First-principles data

| formula | space group | theory | shear elastic modulus [GPa] | Young's modulus [GPa] |
|---|---|---|---|---|
| MgZnSe2 | R3m | r2SCAN+rVV10 | 22 | 58 |
| Hg2SiTe4 | I-42m | r2SCAN+rVV10 | 13 | 34 |
| V6IrSi | P-4m2 | DFT-r2SCAN | 117 | 301 |
| aluminogermanate sodalite Na4Al3Ge3O12I | - | DFT-r2SCAN | 25 | 65 |